{"formula": "WAs", "sg": "Pnma", "xc": "PBEsol", "R at 589 nm [%]": 49.85, "n(589 nm)": 3.402, "n(193 nm)": 2.403, "imaginary refractive index (193 nm)": 2.754}